DFT results

Compound  Case  Functional  Remark  Result
bare Cu(111)  reaction HfCp(NMe2)3 → C11H22HfN3* + H* (by C-H scission; HfCp(NMe2)3 = (cyclopentadienyl)tris(dimethylamido)hafnium) at a full inhibitor layer of acetic acid (bound by AcOH → C2H3O2* + ½ H2; 6.7 per nm²), less one molecule per cell,, 1.48 nm² cell  r²SCAN+rVV10  not checked against measurements; a product has no bond to the surface, and might desorb  reaction energy (from the separated reactants to the adsorbed products) 0.15 eV
OH/NH-covered β-Si3N4(0001), with 6.0 OH nm⁻² and 6.0 NH nm⁻²  reaction O-[C4H12NSi]* + MoO2Cl2 → O-MoOCl2(O[C4H12NSi])* at a full inhibitor layer of bis(dimethylamino)dimethylsilane (bound by SiMe2(NMe2)2 + H* → SiC4H12N* + C2H7N; 2.0 per nm²), simulation cell cross-section 1.50 nm²  r²SCAN+rVV10  not checked against measurements; the slab has a lower form  reaction energy (from the separated reactants to the adsorbed products) -0.48 eV
Mo(PF2)2(PF3)* → Mo(PF2)(PF3)* + PF2* on Mo(110)  -  rev-vdW-DF2  this method puts whole depositions too far uphill; a ligand is bound by another atom than usual  reaction energy (each species adsorbed separately) -0.04 eV
bare amorphous HfO2 surface  ligand transfer O* + PCl3 → O-PCl2* + Cl*, which hands Cl to a top Hf atom (originally bonded to 5 O), 1.19 nm^2 surface supercell  HSE06-D3(BJ)//r²SCAN+rVV10  not checked against measurements; one patch of a glass that a learned potential made  reaction energy (from the separated reactants to the product) -3.13 eV; reaction energy (from the separated reactants to the product, at the best site found) -3.72 eV
the reaction HBr* → Br* + H* on Si-terminated NbSi2(10-12)  -  optB88-vdW//rev-vdW-DF2  not checked against measurements  reaction energy (each species adsorbed separately) -1.72 eV
the reaction SiN(CH3)2* → N(CH3)2* + Si* on Si-terminated PtSi(011) (axes b < a < c)  -  optB88-vdW//rev-vdW-DF2  not checked against measurements  reaction energy (each species adsorbed separately) -0.04 eV
bare W(110)  reaction HfCp2Me2 → Hf(C5H5)2Me* + Me* (HfCp2Me2 = bis(cyclopentadienyl)dimethylhafnium) at a full inhibitor layer of aniline (bound by aniline → C6H6N* + ½ H2; 2.0 per nm²), 1.48 nm² cell  r²SCAN+rVV10  not checked against measurements  reaction energy (from the separated reactants to the adsorbed products) -0.02 eV
pristine Ru(0001)  reaction Ru(tmm)(CO)3 → C7H5O3Ru* + H* (by C-H scission; Ru(tmm)(CO)3 = tricarbonyl(trimethylenemethane)ruthenium) at a full inhibitor layer of thiophene (bound by thiophene → C4H4S*; 2.5 per nm²), less one molecule per cell,, simulation cell cross-section 1.57 nm²  r²SCAN+rVV10  not checked against measurements  reaction energy (from the separated reactants to the adsorbed products) -2.26 eV
loss of one F atom from adsorbed Al(CH3)F2 to the Al/Ni-terminated NiAl(110) surface, leaving Al(CH3)F* and F*  -  r²SCAN+rVV10//rev-vdW-DF2  this method puts whole depositions too far uphill  reaction energy (each species adsorbed separately) 0.80 eV
reaction Ru(dmbd)(CO)2* → Ru(dmbd)(CO)* + CO* on Ru/Si-terminated CsCl-type RuSi(110)  dmbd: 2,3-dimethylbutadiene  optB88-vdW//rev-vdW-DF2  this method puts whole depositions too far uphill  reaction energy (each species adsorbed separately) -0.48 eV
amorphous LaAlO3  reaction La-O + NH3 → La-NH2 + H-O of one molecule with one La-O bond, mean over 3 typical bonds  r²SCAN+rVV10  this method missed its lab check on reaction energies; a learned potential made the glass; the search is unsure in glasses with a metal; at some sites the attacked bond doesn't fully break  reaction energy (from the free gas and the empty glass, negative if favourable) 1.38 eV
dissociation of adsorbed SiF2CH3 into adsorbed CH3 and SiF2 on the Si-terminated NiSi2(111) surface  -  r²SCAN+rVV10//rev-vdW-DF2  not checked against measurements  reaction energy (each species adsorbed separately) 0.26 eV
loss of the cyclo-CCHCHCHCH ligand from Ir(cyclo-CCHCHCHCH)(CH2CHCHCH2)* to the Ir(111) surface, leaving Ir(CH2CHCHCH2)*  -  optB88-vdW//rev-vdW-DF2  this method puts whole depositions too far uphill  reaction energy (each species adsorbed separately) 0.70 eV
borophosphosilicate glass with three B and two P to 14 Si (modelled as Si28B6P4O75)  reaction P=O + HF → P(F)-OH of one molecule with one P=O bond, at one 1.45 Å bond picked for a low transition state, with the attacked P bonded to 4 O, and the double bond's O to 1 P  rev-vdW-DF2 on r²SCAN+rVV10 geometries  the same calculation in r2SCAN+rVV10 missed its lab check on reaction energies; the glass is a bond-switching model  reaction energy (from the free gas and the empty glass, negative if favourable) 0.05 eV
Al(CH3)* → Al* + CH3* on the Al/Sc-terminated Al3Sc(111) surface  -  optB88-vdW//rev-vdW-DF2  this method puts whole depositions too far uphill  reaction energy (each species adsorbed separately) 0.29 eV
the reaction AlHF2* → AlHF* + F* on Al-terminated Al3Ta(110)  -  r²SCAN+rVV10//rev-vdW-DF2  this method puts whole depositions too far uphill  reaction energy (each species adsorbed separately) 0.83 eV
reaction Ta(NH2)* → Ta* + NH2* on N-terminated ε-TaN(10-11)  -  r²SCAN+rVV10//rev-vdW-DF2  this method puts whole depositions too far uphill  reaction energy (each species adsorbed separately) 0.25 eV
elementary step CH2CHCHNC* → CH2CHCH* + CN* on Ni-terminated δ-phase Ni2Si(100) (b < a < c setting)  -  RPBE//rev-vdW-DF2  not checked against measurements  reaction energy (each species adsorbed separately) -0.06 eV
bond scission of adsorbed CHCHCHCHCCHC that gives CCHCHCHCCHC* and H* on nickel (111)  -  r²SCAN+rVV10//rev-vdW-DF2  not checked against measurements  reaction energy (each species adsorbed separately) -0.09 eV
silicon (100) surface, 2×1 dimer reconstruction, with one hydrogen atom on each dimer atom  reaction Si-H* + SiH3Cl → Si-Cl* + SiH4, simulation cell cross-section 1.18 nm²  r²SCAN+rVV10  not checked against measurements  reaction energy (from the separated reactants to the adsorbed products) -0.20 eV; reaction energy (from the separated reactants to the separated products) -0.06 eV; desorption energy of the gaseous product 0.14 eV
GaN(0001) surface with hydrogen adatoms  reaction H* + H* → H2(g) (recombinative desorption) at two neighbouring top atoms (Al-H and Ga-H), 0.75 ML H coverage, 1.05 nm² surface cell  rev-vdW-DF2//r²SCAN+rVV10  not checked against measurements  reaction energy (to the separated products) 1.98 eV; reaction energy (to the adsorbed products, before desorption) 1.75 eV; desorption energy of the gaseous product 0.22 eV
hydroxylated (001) surface of anatase TiO2, bearing 4.7 terminal OH groups per square nanometre  reaction O-H* + (O)2Ti(OiPr)2* → (O)3Ti(OiPr)* + iPrOH (later ligand exchange; following O-H* + Ti(OiPr)4 → O-Ti(OiPr)3* + iPrOH and then O-H* + O-Ti(OiPr)3* → (O)2Ti(OiPr)2* + iPrOH; the grafted Ti is bonded to two O of the surface), periodic surface cell, 1.28 nm²  rev-vdW-DF2//r²SCAN+rVV10  not checked against measurements  reaction energy (to the separated products, at the best site found) 0.97 eV
dissociation of adsorbed Rh(CH3C(O)CHC(CH2)O)(acac) into Rh(acac)* and CH3C(O)CHC(CH2)O* on Rh(211)  acac: acetylacetonate  optB88-vdW//rev-vdW-DF2  this method puts whole depositions too far uphill  reaction energy (each species adsorbed separately) -0.18 eV
the reaction Al(CH3)I2* → AlI2* + CH3* on Al-terminated Al3Ti(110)  -  RPBE//rev-vdW-DF2  this method puts whole depositions too far uphill  reaction energy (each species adsorbed separately) 0.13 eV